Calculated properties

## CHCHCCCH2CHC adsorbed on Ir(111)
rev-vdW-DF2 results
Bader charge on the adsorbate (net): -0.79 e
change in work function due to adsorption of one adsorbate per 1.03 nm²: -1.16 eV
maximum harmonic vibrational wavenumber of the adsorbate: 3057 1/cm

## gas-phase reaction Si(CH3)3(N(CH3)2) + Si(NH2)(OSiH3)3 → Si(CH3)3(NHSi(OSiH3)3) + HN(CH3)2, second reactant: a molecular model of an amino group on oxide; surface modeled: silicon oxynitride
PW6B95-D3(BJ)//ωB97X-D3(BJ) results
remark: not checked against measurements
298 K reaction enthalpy: -24.6 kJ/mol

## amorphous In-Ga-O with In:Ga = 2:1, H atom (neighbours Ga at 1.93 Å (which has 4 O), In at 2.00 Å (5 O), In at 2.23 Å (3 O); nearest O at 2.45 and 2.52 Å) at an O vacancy holding one H (charge -1; as H on metal; the missing O was bonded to 3 In and 1 Ga; nearest metals In at 1.7 Å, Ga at 2.2 Å, In at 2.2 Å, Ga at 2.5 Å and Ga at 3.5 Å)
LAK on r2SCAN geometries results
remark: such values missed their lab check, which had only other elements; a learned potential made the glass; metals trap two of the electrons, and in HSE06 such forms are almost never as stable as charge +1
²H NMR quadrupolar coupling parameter C_Q: 0.032 MHz
η_Q: 0.81

## the I2 stacking fault on (0001) in a random hcp Ru0.917Mo0.083 alloy, without segregation
PBEsol on r2SCAN geometries results
remark: the same calculation in r2SCAN missed its lab check
stacking fault energy (SFE): 621 mJ/m²

## a-InGaZnO4 (cooling rate 3 K/ps), O atom (neighbours Ga at 1.85 Å (which has 5 O), Zn at 2.08 Å (4 O), In at 2.16 Å (6 O), In at 2.19 Å (6 O)), non-defective cell, melt-quench realization 4, spectrum broadened by 1 eV, photon energies calibrated using the experimental ZnO peak
LAK with a full core hole on r2SCAN geometries results
remark: such values missed their lab check; a learned potential made the glass
oxygen K-edge XAS onset (0.25 Mb cross-section threshold): 532.62 eV
center of gravity of the O K-edge absorption from 528 to 548 eV: 538.60 eV
position of the 1st of 3 absorption peaks at the O K edge: 535.1 eV
hν at the 2nd of 3 O K-edge absorption maxima: 539.9 eV
energy position of peak 3 of 3 in the O K-edge absorption spectrum: 543.8 eV

## amorphous HfO2 with 6.7 OH per nm², carrying the product of MoOCl4 → MoOCl3* + Cl*, reaction MoOCl3* + H2 → MoHOCl2* + HCl, 1.19 nm² cell
rev-vdW-DF2//r2SCAN+rVV10 results
remark: not checked against measurements; one patch of a glass that a learned potential made; other bonds change too; the precursor's own reaction is doubtful; the reference surface relaxed to a lower form
reaction energy with the products still adsorbed, referenced to the separated reactants: 0.72 eV
ΔE_rxn (separated reactants → separated products): 1.02 eV
energy cost of desorbing the volatile by-product: 0.30 eV

## a shorted capacitor of wurtzite Zn0.67Mg0.33O (0001) between Al(111) electrodes, 8 cation planes thick, ordered alloy with zigzag chains of the rarer cation, fcc Al strained to fit the film, single domain, planes counted from the interface that the polarization points away from
r2SCAN+rVV10 results
remark: not checked against measurements; an electrode reconstructed; an interface reacted
layer-averaged cation Bader charge (cation layer 1): 0.27 e
layer-averaged cation Bader charge (cation layer 2): 1.40 e
layer-averaged cation Bader charge (cation layer 3): 1.41 e
layer-averaged cation Bader charge (cation layer 4): 1.41 e
layer-averaged cation Bader charge (cation layer 5): 1.41 e
layer-averaged cation Bader charge (cation layer 6): 1.40 e

## aqueous cleavage of the Si-O bond of Si(OH)2-O in the ring Si(OH)2O(Si(OH)2O)3 (a cluster model of SiO2) by water, pure water, 3 explicit water molecules added, via the associative pathway
PBE0-D3(BJ)/SMD//B3LYP-D4 results
remark: this method missed its lab check
free energy of the product complex with respect to the isolated reactants at 25 °C: -0.6 kJ/mol

## cubic diamond (carbon), cobalt at a substitutional site, optimal growth conditions for doping, Co at 0 eV and C at 0.12 eV on a chemical-potential scale where the pure elements are 0
r2SCAN with HSE06 band edges results
remark: not converged with the cell's size; not checked against measurements
energy of formation for net charge +1 with the electron chemical potential at the VBM: 4.74 eV
energy of formation for net charge 0 with the electron chemical potential at the VBM: 6.92 eV
energy of formation for net charge -1 with the electron chemical potential at the VBM: 10.46 eV
energy of formation for net charge -2 with the electron chemical potential at the VBM: 15.21 eV
E_form (E_F at midgap): 6.92 eV

## gaseous SiMeI, name: iodo(methyl)silicon
ωB97M-V//ωB97X-D3(BJ) results
Si 3p character of the excess-electron orbital in the relaxed anion: 88 %
I 5p character of the excess-electron orbital in the relaxed anion: 7 %
rms radius of the added electron's orbital at the anion equilibrium geometry: 2.0 Å

## wurtzite AlN doped with 25% Sc on the cation sites, with the dopants aligned in continuous columns along the c axis, fully relaxed Al36Sc12N48 supercell
LDA results
remark: the same calculation in r2SCAN+rVV10 missed its lab check
electromechanical coupling factor kt²: 18.0 %

## reaction Ru(EtCp)(dmpd)* + O* → Ru(cyclo[C(CH2CH2)CHCHCHCH])(dmpd)* + OH* on Ru(10-11), dmpd: 2,4-dimethylpentadienyl
RPBE//rev-vdW-DF2 results
remark: this method puts whole depositions too far uphill
reaction energy E_rxn, non-interacting separate adsorbates: -1.71 eV

## beta-Ga2O3 (C2/m), interstitial F, in the growth that favours it most, with chemical potentials relative to the elements of -2.69 eV for F
r2SCAN with HSE06 band edges results
remark: a lower state may be missing; not checked against measurements
energy of formation for net charge 0 with the electron chemical potential at the VBM: 3.44 eV
energy of formation for net charge -1 with the electron chemical potential at the VBM: 4.97 eV
E_form (E_F at midgap): 2.88 eV

## In-Ga-Zn oxide (amorphous, 3:1:1 metal atomic ratio), In atom (bonded to 5 O at 2.07 to 2.15 Å), quenched, defect-free, sample ID 4
r2SCAN with semicore states results
remark: such values missed their lab check, which had only other elements; a learned potential made the glass
C_Q(¹¹⁵In): 216 MHz

## GaF3 in the amorphous phase, reaction Ga* + 3 F* + 2 Hacac(g) → Ga vacancy + GaF(acac)2(g) + 2 HF(g) at a top Ga atom (originally bonded to 5 F), A = 1.39 nm² per surface cell
ωB97M-V//r2SCAN+rVV10 results
remark: r2SCAN+rVV10 missed its lab check on which materials etch; one site of one small amorphous model
overall reaction energy per atom removed: 1.80 eV

## amorphous SiO2 with 4.1 OH/nm², reaction O-H* + SiMe3(OEt) → O-SiMe3* + EtOH (first ligand exchange), lateral cell area of 1.45 nm²
rev-vdW-DF2//r2SCAN+rVV10 results
remark: r2SCAN+rVV10 missed its lab check on barriers; one patch of a glass that a learned potential made
E_a (relative to the adsorbed state): 1.33 eV
transition-state energy relative to the separated reactants: 0.31 eV
reverse reaction barrier relative to the adsorbed product state: 1.40 eV

## extra Ca atom in hydrogenated amorphous silicon carbide (SiC:H) with 42% H, Fermi energy at midgap
r2SCAN+rVV10 on r2SCAN geometries results
remark: not checked against measurements; the glass is a bond-switching model; no lower charge was tried
thermodynamically stable charge state: 0.00 e

## lone zirconium atom on a free-standing one-layer 1H-MoS2 membrane with one missing S atom in the top face, adatom arriving from the upper side, at its relaxed position, 80-atom periodic layer
HSE06+rVV10 on r2SCAN+rVV10 geometries results
HOMO energy relative to the vacuum level on the atom's side: -5.87 eV
lowest unoccupied level relative to vacuum on the atom side: -3.90 eV

## Ni substituting for one Pd atom at a depth of 1.9 Å in Pd(100)
r2SCAN+rVV10 on rescaled rev-vdW-DF2 geometries results
remark: the same calculation in rev-vdW-DF2 missed its lab check on pure metals
substitution energy E_sub (Ni from FM bulk Ni, Pd to bulk Pd): 0.30 eV

## boron nitride (F-43m), silicon substituting for boron, q = +1, defect density 1×10²⁰ cm⁻³, without phonon-carrier scattering
HSE06 (partly with r2SCAN force constants) + T-matrix and Boltzmann transport results
remark: the same calculation in r2SCAN missed its lab check on dopants that give free carriers
mean phonon-defect scattering rate at 3 THz (mass perturbation only): 0.043 ns⁻¹
mean phonon-defect scattering rate at 4 THz (mass perturbation only): 0.15 ns⁻¹
mean phonon-defect scattering rate at 6 THz (mass perturbation only): 0.93 ns⁻¹
mean phonon-defect scattering rate at 8 THz (mass perturbation only): 4.2 ns⁻¹
mean phonon-defect scattering rate at 12 THz (mass perturbation only): 64 ns⁻¹
mean phonon-defect scattering rate at 16 THz (mass perturbation only): 82 ns⁻¹

## near-interface regular Zn–O bond, a-HfO2 on a-InGa3Zn2O8, 0.3 Å into the amorphous HfO2 from interface 1, total charge 0, reaction: Zn-O + H2O → Zn-OH + H-O
HISS results
remark: one path at one site in one model; an end point may not be fully relaxed; the path dips below its end; not checked against measurements
final-state energy relative to the isolated neutral site and gas-phase H2O: 0.47 eV

## β-Si3N4(0001) surface with 6.0 NH2/nm² and 6.0 NH/nm², reaction N-H* + N-SiH2(NEt2)* → (N)2SiH2* + HNEt2 (later ligand exchange; following N-H* + SiH2(NEt2)2 → N-SiH2(NEt2)* + HNEt2; the grafted Si is bonded to one NH of the surface), lateral cell area of 1.50 nm²
r2SCAN+rVV10 results
interatomic distance of the newly created Si-N bond in the reaction product: 1.76 Å
interatomic distance of the newly created H-N bond in the reaction product: 1.01 Å

## Pd5Ca (P6/mmm), geometry optimized at the r²SCAN level
GGA-PBEsol results
Sharvin conductance per unit area through the (0001) plane: 0.916 ×10¹⁵ S/m²
Sharvin conductance per unit area through the (10-10) plane: 0.634 ×10¹⁵ S/m²
Sharvin conductance per unit area through the (11-20) plane: 0.650 ×10¹⁵ S/m²
Sharvin conductance per unit area through the (10-11) plane: 0.882 ×10¹⁵ S/m²

## Si(100)-(2×1), with one H on each dimer atom, reaction [C4H9O3P]H* + MoCl5 → [C4H9O3P]MoCl4* + HCl at a full inhibitor layer of butylphosphonic acid (bound by BuPO3H2 + H* → PC4H10O3* + H2; 5.1 per nm²), less one molecule per cell,, 1.18 nm² cell
rev-vdW-DF2//r2SCAN+rVV10 results
remark: not checked against measurements; from a constrained structure, not a true saddle; the true top may be higher
transition-state energy relative to the separated reactants: 0.27 eV
activation energy E_a referenced to the adsorbed state: 0.90 eV